| Compound | Symmetry | System | Method | Work function [eV] |
|---|---|---|---|---|
| rhombohedral NbCaO$_3$ | R3c | (11$\bar{2}$0) surface plane, film thickness 5.6 Å | GGA-PBEsol | 2.79 |